When NH2 on the fluorinated α-Al2O3 (0001) face with 5.1 on-top F and 5.1 bridging F per square nanometre (molecularly adsorbed at 0.73 per nm²) is calculated with ωB97M-V//r²SCAN+rVV10 (remark: not checked against measurements), the adsorption energy (negative if bound) is -1.41 eV.
We ran rev-vdW-DF2 on (CH3)2NNH2 adsorbed on Rh(111) precovered with 1.9 (MeCp) per nm² (1.57 nm² cell) (remark: this method missed its lab check on clean surfaces) and found that its adsorption energy (negative if bound) is -1.24 eV.
We ran RPBE on NO on unpassivated, bare Al(111) (molecularly adsorbed at 0.91 per nm²) (remark: the same calculation in r2SCAN+rVV10 missed its lab check; at best metastable, as a reacted form is lower in r2SCAN+rVV10) and found that its adsorption energy (negative if bound) is -2.21 eV.
When pyridine adsorbed on bare 4H-SiC(11-20) (molecularly adsorbed at 0.93 per nm²) is calculated with ωB97M-V//r²SCAN+rVV10 (remark: the same calculation in r2SCAN+rVV10 missed its lab check), the adsorption energy (negative if bound) is -3.94 eV.
When SiH3(NMe2) adsorbed on hydroxylated monoclinic ZrO2(001), with 7.5 bridging OH per nm² (molecularly adsorbed at 0.93 per nm²) is calculated with RPBE-D3//r²SCAN+rVV10 (remark: not checked against measurements; at best metastable, as a reacted form is lower in r2SCAN+rVV10), the adsorption energy (negative if bound) is -0.55 eV.
When Ni(PF3)4(ads) on (Al,Ni)-terminated NiAl(110) with CH3CH(CH2)CH3(ads) already present at 1.8 nm⁻² (A = 1.64 nm²) is calculated with rev-vdW-DF2 (remark: this method missed its lab check on clean surfaces), the adsorption energy (negative if bound) is -0.63 eV and the change in adsorption energy from the clean surface (positive if weaker) is -0.18 eV.
When O3 adsorbed on Ru(0001) precovered with trimethylenemethane at 2.9 per nm² (1.02 nm² cell, tmm: trimethylenemethane) is calculated with optB88-vdW//rev-vdW-DF2 (remark: the same calculation in rev-vdW-DF2 missed its lab check on clean surfaces; the program warned about an electronic state; includes a transfer of charge that depends on the cell, and is probably overstated; an adsorbed state may be short-lived; only a state on top of the layer, and a chemisorbed one may have been missed; it may split as it lands), the adsorption energy (negative if bound) is -0.94 eV.
We ran rev-vdW-DF2 on AlCl3 on Al-terminated Al3Ti(110) with 17.1 preadsorbed Al atoms per nm² (A = 1.4 nm²) (remark: this method missed its lab check on clean surfaces; the surface itself rearranges) and found that its adsorption energy (negative if bound) is -1.25 eV and its change in adsorption energy from the clean surface (positive if weaker) is 0.82 eV.
When Co(iPr-dad)2 adsorbed on Si-terminated CoSi2(111) precovered with 16.1 Si per nm² (1.49 nm² cell, iPr-dad: 1,4-diisopropyl-1,4-diazabutadiene) is calculated with rev-vdW-DF2 (remark: this method missed its lab check on clean surfaces), the adsorption energy (negative if bound) is -1.60 eV.
We ran r²SCAN+rVV10//rev-vdW-DF2 on CH3OH* on N(CH3)2-precovered Mo(110), 4.5 N(CH3)2 nm⁻² (A = 1.12 nm²) (remark: the same calculation in rev-vdW-DF2 missed its lab check on clean surfaces) and found that its adsorption energy (negative if bound) is -0.37 eV.
We ran r²SCAN+rVV10//rev-vdW-DF2 on WOCl4 adsorbed on Si-terminated tetragonal WSi2(112) precovered with 3.2 N(CH3)2 per nm² (1.24 nm² cell) (remark: the same calculation in rev-vdW-DF2 missed its lab check on clean surfaces) and found that its adsorption energy (negative if bound) is -2.44 eV.
We ran optB88-vdW//rev-vdW-DF2 on SiH3Cl adsorbed on the Ni/Si-terminated (111) surface of NiSi precovered with 1.9 dmap per nm² (1.54 nm² cell, dmap: 1-dimethylamino-2-propoxide) (remark: the same calculation in rev-vdW-DF2 missed its lab check on clean surfaces; the layer has a lower arrangement that the search missed) and found that its adsorption energy (negative if bound) is -0.70 eV.
When CH3NCCH2 adsorbed on Al/Cu-terminated η2-CuAl (001) (b < c < a axis convention) is calculated with RPBE//rev-vdW-DF2 (remark: the same calculation in rev-vdW-DF2 missed its lab check), the adsorption energy (negative if bound) is -1.81 eV and the formation energy (against CH4(g), NH3(g) and H2(g)) is 3.56 eV.
We ran HSE06-D3//r²SCAN+rVV10 on RuCp2 adsorbed on a free monolayer of MoSe2 (molecularly adsorbed at 0.66 per nm²) (remark: not checked against measurements) and found that its adsorption energy (negative if bound) is -0.73 eV.
When CO adsorbed on Si-terminated Mo3Si(110) precovered with 3.0 CO per nm² (A = 1.35 nm²) is calculated with optB88-vdW//rev-vdW-DF2 (remark: the same calculation in rev-vdW-DF2 missed its lab check on clean surfaces), the adsorption energy (negative if bound) is -1.63 eV and the change in adsorption energy from the clean surface (positive if weaker) is 0.03 eV.
We ran r²SCAN+rVV10//rev-vdW-DF2 on adsorbed CH3 on RhAl(110) (mixed Al/Rh termination, P precoverage 5.9 nm⁻²) (A = 1.01 nm²) (remark: the same calculation in rev-vdW-DF2 missed its lab check on clean surfaces) and found that its adsorption energy (negative if bound) is -2.55 eV and its change in adsorption energy from the clean surface (positive if weaker) is -0.65 eV.
When a single I atom bound to the Si-terminated tetragonal MoSi2(112) slab already carrying 8.1 Cl adatoms per nm² (A = 1.24 nm²) is calculated with r²SCAN+rVV10//rev-vdW-DF2 (remark: the same calculation in rev-vdW-DF2 missed its lab check on clean surfaces; the surface itself rearranges; the layer rearranges into a higher form than its reference, and a lower one may exist; the layer has a lower arrangement that the search missed; may include a further rebuilding of the surface), the adsorption energy (negative if bound) is -1.50 eV and the change in adsorption energy from the clean surface (positive if weaker) is 1.29 eV.
When MeCpH adsorbed on Si-terminated ZrSi2(021) (axes c < a < b) (MeCpH: 1-methylcyclopentadiene) is calculated with r²SCAN+rVV10//rev-vdW-DF2 (remark: the same calculation in rev-vdW-DF2 missed its lab check), the adsorption energy (negative if bound) is -1.71 eV and the formation energy (against CH4(g) and H2(g)) is 5.60 eV.
We ran HSE06-D3//r²SCAN+rVV10 on (2,4-dimethylpentadienyl)(ethylcyclopentadienyl)ruthenium adsorbed on bare α-MoO3(010) (coverage 0.77 per nm², intact) (remark: not checked against measurements; the program warned about an electronic state; the gap nearly closes, so it's sensitive to the cell and method) and found that its adsorption energy (negative if bound) is -0.84 eV.
We ran optB88-vdW//rev-vdW-DF2 on the CH4 adsorbate on the Al termination of Al3Ta(110) with an existing CH3 adlayer (8.6 CH3 nm⁻²) (A = 1.4 nm²) (remark: the same calculation in rev-vdW-DF2 missed its lab check on clean surfaces; the layer has a lower arrangement that the search missed) and found that its adsorption energy (negative if bound) is -0.19 eV and its change in adsorption energy from the clean surface (positive if weaker) is -0.02 eV.
When IrCl(CO)3* on NH-precovered Ir(111), 5.8 NH nm⁻² (A = 1.03 nm²) is calculated with rev-vdW-DF2 (remark: this method missed its lab check on clean surfaces; a bond is so stretched that an adsorbate may be little more than its pieces; the layer rearranges into a higher form than its reference, and a lower one may exist), the adsorption energy (negative if bound) is -2.83 eV.
We ran RPBE//rev-vdW-DF2 on CH3 adsorbed on Si-terminated MnP-type RhSi(011) (axes b < a < c) precovered with 20.2 Rh per nm² (1.58 nm² cell) (remark: the same calculation in rev-vdW-DF2 missed its lab check on clean surfaces) and found that its adsorption energy (negative if bound) is -1.95 eV and its change in adsorption energy from the clean surface (positive if weaker) is 0.30 eV.
When atomic N adsorbed on GaN(10-10), with one F on each top Ga and one H on each top N (coverage of 1.01 × 10¹⁴ cm⁻²) is calculated with r²SCAN+rVV10 (remark: not checked against measurements; at best metastable, as a reacted form is lower in r2SCAN+rVV10; a bond of the surface opens), the adsorption energy (negative if bound) is -1.03 eV and the adsorption energy (against half a free N2 molecule) is 3.76 eV.
When the surface species AlH2(pentane-2,4-dionato) on aluminum/ruthenium-terminated RuAl(110) (acac: acetylacetonate) is calculated with rev-vdW-DF2 (remark: this method missed its lab check), the adsorption energy (negative if bound) is -3.76 eV and the formation energy (against Al(s), CH4(g), H2O(g) and H2(g)) is 0.47 eV.
We ran r²SCAN+rVV10//rev-vdW-DF2 on the Si2Cl6 adsorbate on the Si termination of NiSi2(111) with an existing CO adlayer (5.2 CO nm⁻²) (A = 1.15 nm²) (remark: the same calculation in rev-vdW-DF2 missed its lab check on clean surfaces) and found that its adsorption energy (negative if bound) is -0.66 eV and its change in adsorption energy from the clean surface (positive if weaker) is -0.15 eV.
We ran r²SCAN+rVV10//rev-vdW-DF2 on PF3/PtSi(011) (b < a < c setting, Si-terminated) with 10.1 Si/nm² preadsorbed (A = 1.58 nm²) (remark: the same calculation in rev-vdW-DF2 missed its lab check on clean surfaces) and found that its adsorption energy (negative if bound) is -0.35 eV.
When α-cristobalite SiO2(101) with 4.9 F per nm² and adsorbed SiH2I2 (molecularly adsorbed at 0.61 per nm²) is calculated with rev-vdW-DF2//r²SCAN+rVV10 (remark: not checked against measurements), the adsorption energy (negative if bound) is -0.39 eV.
We ran r²SCAN+rVV10 on EtSH adsorbed on bare GaP(110) (coverage 0.80 per nm², intact) (remark: this method missed its lab check) and found that its adsorption energy (negative if bound) is -1.14 eV.
We ran rev-vdW-DF2//r²SCAN+rVV10 on N2O on Ge(100)(2×1) with a single OH and a single H on each dimer, the OH groups aligned on one side of the row (molecularly adsorbed at 0.78 per nm²) (remark: not checked against measurements; at best metastable, as a reacted form is lower in r2SCAN+rVV10) and found that its adsorption energy (negative if bound) is -0.25 eV.
We ran rev-vdW-DF2//r²SCAN+rVV10 on HfCp(NMe2)3 adsorbed on fluorinated rutile SnO2(110), with 4.7 terminal F and 4.7 bridging F per nm² (molecularly adsorbed at 0.78 per nm²) (remark: not checked against measurements; the gap nearly closes, so it's sensitive to the cell and method; depends on the slab's thickness; at best metastable, as a reacted form is lower in r2SCAN+rVV10) and found that its adsorption energy (negative if bound) is -2.06 eV.
When CH4 adsorbed on bare tetragonal SrTiO3(001), SrO-ended (coverage 0.83 per nm², intact) is calculated with ωB97M-V//r²SCAN+rVV10 (remark: the real surface's reconstruction is left out), the adsorption energy (negative if bound) is -0.24 eV.
We ran HSE06-D3//r²SCAN+rVV10 on AlMe2(OiPr) adsorbed on bare wurtzite ZnO(10-10) (molecularly adsorbed at 0.75 per nm²) (remark: not checked against measurements; counts from the monomer, though the vapour can be largely dimers) and found that its adsorption energy (negative if bound) is -3.31 eV.